At the PBEsol ΔSCF on r2SCAN+rVV10 geometries level, a surface Mo atom (bonded to 2 O and 10 Mo, and to Cl of the adsorbate; 1.1 Å below the adsorbate-free surface's top heavy atom) beside reacted HCl (split into Cl (on Mo) and H (on Mo)) on Mo(110)-(2×1) with 0.5 ML of O in threefold hollow sites (adsorption density 0.89 nm⁻²) (remark: other products may be lower) shows a core-level Mo 3d5/2 binding energy (from the Fermi level, calibrated to one measured line) of 228.30 eV and a core-level Mo 3d5/2 binding-energy shift (relative to the substrate's own line) of 0.40 eV.